Crystal & Space group & Functional & Result \\
\hline
AgLi4NBr2 & R-3m, rhombohedral & PBEsol+D3(BJ) & atomic volume 15 Å³/atom \\
BiAsO4 & I41/a & PET-OMAD-S (machine-learned potential) & c44 40.48 GPa; Poisson's ratio (Hill) 0.350; longitudinal acoustic velocity (polycrystalline average) 5.021 km s⁻¹; polycrystalline shear wave velocity 2.411 km s⁻¹; θD from the mean sound velocity 345.5 K \\